Simulation summary

[PBEsol] Sc₆GeTe₅(010) slab (space group C2/m), 18.3 Å film: DOS within ~0.2 eV of EF = 0.670 states/eV per atom
[r²SCAN] Rh₃Zr₂Hf(001) slab (space group Immm), 14.9 Å film: average nearest-neighbor distance = 2.711 Å, film thickness (nucleus to nucleus) = 12.54 Å, shortest interatomic distance d_min = 2.680 Å
[PBEsol] PdVS₂ (space group P6̄m2), neutral missing sulfur atom, 36-atom cell, from the pure elements: energy of formation = 3.19 eV
[PBEsol] IrFe₂(001) slab (space group Cmcm), 10.1 Å film (remark: not the ground state; doubtful): DOS within ~0.2 eV of EF = 1.198 states/eV per atom, degree of spin polarisation around EF = -9.02 %, max. atomic spin moment ms = 2.402 μB
[AM05] HgZn2SSe2 (space group I-4m2) (remark: without LO-TO splitting): maximum zone-center phonon frequency (no LO-TO splitting) = 290 1/cm
[HSE06] Cd₂Mg₂S₃Te(112̄0) slab (space group R3m), 6.3 Å film: calculated minimum direct band gap = 2.762 eV
[PBEsol] trigonal Te (space group P3₁21): a = 4.297 Å, unit-cell edge length c = 5.950 Å, calculated density = 6.681 g cm⁻³, average nearest-neighbor distance = 2.904 Å, shortest interatomic distance d_min = 2.904 Å; vs lab value: a = 4.457, c = 5.927 Å (A8, hexagonal, 298 K), density 6.24 g/cm³ (hexagonal (trigonal symmetry), 298 K)
[PBEsol] MoTa₂W₆Nb₃ (space group Immm): E_f = -0.08 eV atom⁻¹